Simulation summary

Crystal & Space group & System & Theory & Remark & Result \\
\hline
cubic molybdenum & Im-3m & Zr solute atom at an Mo lattice site, coherent TB on (112), & RPBE on r2SCAN geometries & not checked against measurements & segregation energy (on the site nearest the fault plane, negative if bound) -0.050 eV \\
cubic copper & Fm-3m & Te_Cu at the (111) extrinsic stacking fault & PBEsol on r2SCAN geometries & not checked against measurements & segregation energy (on the site nearest the fault plane, negative if bound) -0.178 eV \\
cubic gallium arsenide & F-43m & Ca_Ga at the (111) intrinsic stacking fault, charge state -1 & PBEsol on rescaled r2SCAN geometries (VASP) & not checked against measurements; uncertain by about 0.005 eV from the potential step across the fault & segregation energy (on the site nearest the fault plane, negative if bound, from the side of the polar fault on which the guest's energy is lower) -0.164 eV \\
hexagonal silicon carbide & P63mc & substitutional Ge on the Si site at the (5,3) triple Shockley stacking fault on the (0001) plane, 4H stacking, Zhdanov indices ordered towards the Si face, total charge 0 e & HSE06 on r2SCAN geometries (VASP) & not checked against measurements & segregation energy (on the site nearest the fault plane, negative if bound, from the bulk's hexagonal site) 0.020 eV; segregation energy (on the lowest site near the fault, negative if bound, from the bulk's hexagonal site) 0.000 eV \\
hexagonal ruthenium & P63/mmc & Sn solute atom at an Ru lattice site, coherent TB on (10-11), & RPBE on r2SCAN geometries & not checked against measurements & segregation energy (on the tighter site in the fault plane, negative if bound) -0.165 eV; segregation energy (on the lowest site near the fault, negative if bound) -0.187 eV \\
hexagonal zinc oxide & P63mc & N_O at the (10-10) IDB* inversion domain boundary, charge state -1 & PBEsol on r2SCAN geometries & not checked against measurements & segregation energy (on the site nearest the fault plane, negative if bound) 0.127 eV; segregation energy (on the lowest site near the fault, negative if bound) -0.043 eV \\
carbon substituting for a single nickel atom 0.7 Å beneath the nickel-terminated (100) surface of delta-Ni2Si & - & axis convention b < a < c, C relaxes away from the substitutional site & RPBE on rescaled rev-vdW-DF2 geometries & the same calculation in rev-vdW-DF2 missed its lab check on pure metals & segregation energy (from the like site 3.8 Å deep, negative if this site is favored) -0.35 eV \\
Si & Fd-3m & interstitial K at the coherent twin boundary on (111), charge +1 & r2SCAN (VASP) & not checked against measurements & segregation energy (on the lowest site in the fault, negative if bound) -1.605 eV \\
hexagonal aluminum nitride & P63mc & Sc substituting for Al at the I2 intrinsic stacking fault on (0001), charge state 0 & PBEsol on r2SCAN geometries & not checked against measurements & segregation energy (on the site nearest the fault plane, negative if bound) 0.067 eV; segregation energy (on the lowest site near the fault, negative if bound) -0.017 eV \\
cubic rhodium aluminide & Pm-3m & W substituting for Rh at the (110) antiphase boundary, 1/2[1-11] shift, after a sideways translation away from the ideal geometry & PBEsol on r2SCAN geometries & not checked against measurements; the reference site may not be converged; the guest's magnetic state differs between sites; this method finds another magnetic state & segregation energy (on the site nearest the fault plane, negative if bound) -0.015 eV \\
InN & P63mc & Ti on In's site at the inversion domain boundary of the type IDB* on (10-10), charge +1 & PBEsol on r2SCAN geometries & not checked against measurements & segregation energy (on the site nearest the fault plane, negative if bound) -0.050 eV; segregation energy (on the lowest site near the fault, negative if bound) -0.168 eV \\
cubic scandium trialuminide & Pm-3m & Ge substituting for Al at the (111) superlattice intrinsic stacking fault (SISF), fault vector 1/3[-1-12] & r²SCAN & not checked against measurements & segregation energy (on the site nearest the fault plane, negative if bound) -0.068 eV; change in the fault energy per 1% of sites (estimated for a dilute random solution) -1.4 mJ/m² \\
cubic silver & Fm-3m & Mo solute atom at an Ag lattice site, coherent TB on (111), & PBEsol on r2SCAN geometries & not checked against measurements; this method finds another magnetic state & segregation energy (on the site nearest the fault plane, negative if bound) 0.053 eV; segregation energy (on the lowest site near the fault, negative if bound) 0.018 eV \\
NiAl & Pm-3m & Al vacancy at the antiphase boundary on (112), with a shift of 1/2[11-1] & r²SCAN & not checked against measurements; may be too low, as whole planes slid & segregation energy (on the site nearest the fault plane, negative if bound) -0.912 eV \\
GaN & P63mc & Te on N's site at the prismatic stacking fault on (11-20), with a shift of 1/2[1-101], charge +1 & r²SCAN & not checked against measurements & segregation energy (on the site nearest the fault plane, negative if bound) -0.904 eV \\
cubic ruthenium aluminide & Pm-3m & Ru-site vacancy at the (112)-plane antiphase boundary, 1/2[11-1] shift, after a sideways translation away from the ideal geometry & RPBE on r2SCAN geometries & not checked against measurements; may be too low, as whole planes slid & segregation energy (on the site nearest the fault plane, negative if bound) -0.106 eV \\
cubic aluminum arsenide & F-43m & Ga substituting for Al at the (110) antiphase boundary, after a lateral shift from the ideal structure, charge state 0 & HSE06 on r2SCAN geometries & not checked against measurements & segregation energy (on the site nearest the fault plane, negative if bound) -0.335 eV \\
cubic iridium & Fm-3m & S_Ir at the (111) intrinsic stacking fault & PBEsol on r2SCAN geometries & not checked against measurements; a lower structure may be missing & segregation energy (on the site nearest the fault plane, negative if bound) -0.347 eV \\
cubic platinum & Fm-3m & Bi solute atom at an Pt lattice site, coherent TB on (111), & r²SCAN & not checked against measurements & segregation energy (on the site nearest the fault plane, negative if bound) -0.172 eV \\
hexagonal zirconium & P63/mmc & B_i at the I2 fault lying in the (0001) plane & PBEsol on r2SCAN geometries & not checked against measurements & segregation energy (on the lowest site in the fault, negative if bound) -0.122 eV \\
cubic gallium phosphide & F-43m & In_Ga at the (111) intrinsic stacking fault, charge state 0 & HSE06 on r2SCAN geometries (VASP) & not checked against measurements & segregation energy (on the site nearest the fault plane, negative if bound) -0.039 eV \\
cubic tungsten & Im-3m & In_W at the unstable stacking fault along the 1/2[1-11] slip path on (110) & PBEsol on r2SCAN geometries & not checked against measurements & segregation energy (on the site nearest the fault plane, negative if bound) -0.841 eV \\
cubic aluminum & Fm-3m & Mg solute atom at an Al lattice site, coherent TB on (111), & RPBE on rescaled r2SCAN geometries (VASP) & not checked against measurements & segregation energy (on the site nearest the fault plane, negative if bound) 0.009 eV; segregation energy (on the lowest site near the fault, negative if bound) -0.028 eV \\
cubic indium phosphide & F-43m & Ge_P at the (111) intrinsic stacking fault, charge state -1 & PBEsol on rescaled r2SCAN geometries (VASP) & not checked against measurements; uncertain by about 0.005 eV from the potential step across the fault & segregation energy (on the site nearest the fault plane, negative if bound, from the side of the polar fault on which the guest's energy is lower) 0.029 eV; segregation energy (on the lowest site near the fault, negative if bound, from the side of the polar fault on which the guest's energy is lower) 0.009 eV \\